Computed values

formula, system, functional, remark, force pulling the OH fragment back toward the surface at 5.74 fs [eV/Å], force pulling the OH fragment back toward the surface at 12.19 fs [eV/Å], force pulling the OH fragment back toward the surface at 18.68 fs [eV/Å], force pulling the OH fragment back toward the surface at 29.12 fs [eV/Å], force pulling the OH fragment back toward the surface at 42.58 fs [eV/Å], force pulling the OH fragment back toward the surface at 58.92 fs [eV/Å]
"rearranged form of amorphous HfO2 with F, then modified (added HF: 3.3 per nm²)", "recoil ejection of OH from the surface, recoil: 8.114 eV to whole OH, direction: outward normal, O-Hf bonds to surface: 3, depth of group's O below highest atom: 3.07 Å, cell: 1.19 nm², temperature: 0 K, one trajectory", r2SCAN molecular dynamics, a learned potential made the glass, 3.55, 4.25, 3.45, 2.28, 0.73, 0.48